Mo/o-HfO2/Mo stack in short circuit ((001)-oriented Pca2_1 film, (110)-oriented metal), 8 cation planes thick, bcc Mo strained to fit the film, abrupt single-domain model, polarization counted from cubic fluorite, with 1/2 O removed for each outermost cation at its top interface, polarized away from the top interface, at the interface that the polarization points away from
functional: r²SCAN+rVV10
remark: not checked against measurements
number of contacts per unit area between film O and electrode Mo atoms: 11.5 per nm²
shortest O(film)–Mo(electrode) distance: 2.12 Å
mean interfacial bond length between film O and electrode Mo: 2.21 Å
number of contacts per unit area between film Hf and electrode Mo atoms: 26.7 per nm²
shortest Hf(film)–Mo(electrode) distance: 2.78 Å
mean interfacial bond length between film Hf and electrode Mo: 3.32 Å